With r2SCAN meta-GGA, we obtain for the (110) ordered Hf0.6Zr0.4C surface in I4/mmm (6.9 Å film) a mean distance to the closest neighbouring atom of 2.273 Å, a slab thickness d between the centres of the outermost atoms of 4.628 Å and a smallest interatomic separation of 2.228 Å.
With SCAN+rVV10, we obtain for a (010) surface slab of In2Hf (about 14 Å thick, with Al for the outermost In) an electronic density of states near the Fermi level (within about 0.2 eV) of 0.370 states/eV per atom.
With r2SCAN meta-GGA, we obtain for In8Mg4Ba in C2/m a lattice parameter along the a axis of 12.07 Å, a cell parameter along the b axis of 10.34 Å and a unit-cell parameter c of 6.244 Å.
Calculations on the (100) La2CaAs2 surface in P4/mbm (8.0 Å film) with r2SCAN meta-GGA yield an electronic density of states near the Fermi level (within about 0.2 eV) of 0.711 states/eV per atom.
With DFT (PBEsol), we obtain for AlMg2NaSe2S2 in Fmm2 a Hill-averaged shear modulus G_H of 12.48 GPa, an E_Hill of 33.97 GPa, a maximum zone-centre vibrational frequency of the computational cell of 433.7 cm-1, a ΔE_mix vs. I-42m NaMg2AlS4 and I-42m NaMg2AlSe4 of 4.585 meV atom⁻¹, a Poisson's ratio (Voigt–Reuss–Hill average) of 0.361 and a speed of sound (longitudinal, polycrystalline) of 4.561 km s⁻¹.
Calculations on a sheet of Zr2TiS3Se3 in Cm (1 layer) with r²SCAN+rVV10+SOC (remark: doubtful: it includes the strain energy of another functional's geometry) yield a formation enthalpy of -1.5 eV atom⁻¹.
With DFT-LDA, we obtain for a Sb-for-S substitution (next to 1 Hf and 2 Zr) in Zr3HfS4Se4 in P3 (1 in 12) (remark: doubtful: it includes the strain energy of another functional's geometry) an energy of substitution of 3.1 eV.
With r2SCAN meta-GGA, we obtain for a Pb-for-Zr substitution in cubic Zr3N4 (1 in 12) an energy of substitution of 7.7 eV.
With HSE06 hybrid DFT, we obtain for the (100) SrRbSb surface in P4/nmm (11.2 Å film) a γ_surf of 0.4 J/m^2.
Calculations on the (100) Cu2GdGe2 surface in I4/mmm (8.1 Å film) with HSE06 hybrid DFT (remark: doubtful: it includes the strain energy of another functional's geometry) yield a γ_surf of 1.5 J/m^2.
Calculations on a Pt-for-Cu substitution in Cu2UAs2 in P-3m1 (1 in 12) with DFT (PBEsol) yield an energy of substitution of -0.3 eV.
Calculations on VTi2ZrN4 in F222 with mBEEF yield an electronic density of states near the Fermi level (within about 0.4 eV) of 0.370 states/eV per atom and a largest atomic spin magnetic moment of 2.075 μB.
Calculations on a neutral S vacancy defect (next to 2 Al and 1 Ga) in a sheet of AlGaS3 (20-atom cell) with DFT (PBEsol) (remark: doubtful) yield a conduction band minimum below the vacuum level of 4.3 eV.
With PET-MAD-S 1.6+D3(BJ) (machine-learned potential), we obtain for Zn2Si2PSb3 in C2 a volume of 25 Å³/atom.
With EAM (force field), we obtain for the (0001) surface of Pd in R-3m (4.5 Å film) a γ_surf of 1.2 J/m^2. Measurements on Pd (fcc, Fm-3m) find a mean surface energy of 2.1 J/m².
Calculations on SnInCdSr4Si in Cm with DFT-LDA (remark: doubtful: it includes the strain energy of another functional's geometry) yield a ΔE_mix vs. Pmm2 Sr4CdInSi2 and Pmm2 Sr4CdInSn2 of 6.146 meV atom⁻¹.
Calculations on Au3InAg12 in Fmm2 with HSE06 hybrid DFT (remark: doubtful: it includes the strain energy of another functional's geometry) yield a formation enthalpy of 0.0 eV atom⁻¹.
Calculations on Cd substituting for Cu in Cu2ZnSiS4 in Pmn21 (1 in 8) with DFT-LDA yield a theoretical largest energy gap near the Fermi level of 0.977 eV and a theoretical E_LUMO − E_HOMO of 0.000 eV. Measurements on undoped Cu2ZnSiS4 (orthorhombic, wurtzite-derived, Pmn21) find a band gap of 3.04 eV.
With rVV10, we obtain for the (110) AlMnSi surface in I4mm (4.2 Å film) an electron work function of 4.4 eV.
With DFT (PBEsol), we obtain for the (110) half-Heusler PtLuSb surface in F-43m (6.8 Å film) a γ_surf of 1.4 J/m^2.
Calculations on the (100) Ir2SrSi2 surface in I4/mmm (12.3 Å film) with r2SCAN meta-GGA yield a γ_surf of 1.7 J/m^2.
With HSE12s, we obtain for a Ge-for-Al substitution (3-fold site) in Al2Ga2N3P in R3m (1 in 8) an electronic density of states near the Fermi level (within about 0.4 eV) of 0.099 states/eV per atom.
With HISS, we obtain for VTiO4 in Pca21 (remark: doubtful: the cells may differ in a second way, such as a distortion that only some of them made, so their differences needn't come from the stated change) a theoretical largest energy gap near the Fermi level of 3.684 eV and a theoretical E_LUMO − E_HOMO of 3.684 eV.
Calculations on a (001) surface slab of ordered Cd0.5Hg0.5Te (about 12 Å thick (on the ordered crystal's own axes)) with WC yield a conduction band minimum below the vacuum level of 3.8 eV.
Calculations on the (10-10) Ru3V surface in P63/mmc (14.0 Å film) with r2SCAN meta-GGA yield an electronic density of states near the Fermi level (within about 0.2 eV) of 1.223 states/eV per atom.
With HSE06 hybrid DFT, we obtain for Cd2Zn2Fr4SbAs3 in Imm2 a ΔE_mix vs. P-6m2 Fr2ZnCdAs2 and P-6m2 Fr2ZnCdSb2 of 25.59 meV atom⁻¹.
With r²SCAN+SOC, we obtain for a Sc-for-Ca substitution (9-fold site) in Ga3Ni2Ca3 in P21/m (1 in 12) an electronic density of states near the Fermi level (within about 0.4 eV) of 0.616 states/eV per atom.
Calculations on a Pd-for-Pt substitution in PtIrTiMg in I-4m2 (1 in 8) with vdW-DF-cx (remark: doubtful: it includes the strain energy of another functional's geometry) yield an energy of substitution of 0.6 eV.
Calculations on a neutral Ir-on-Ti antisite in Ti2Ir6B in P4/mmm (36-atom cell, from the pure elements) with r2SCAN meta-GGA yield a formation energy of 5.0 eV.
Calculations on the (100) Ga2Ti2Hf surface in P4/mbm (10.8 Å film) with SG4 yield an electron work function of 3.9 eV.
Calculations on Pt2Nb3TiTa2 in C2 with MS2 yield a formation enthalpy of -0.5 eV atom⁻¹.
Calculations on the (11-20) SrLiP surface in P63/mmc (4.3 Å film) with TASK yield an ionisation energy of 2.2 eV.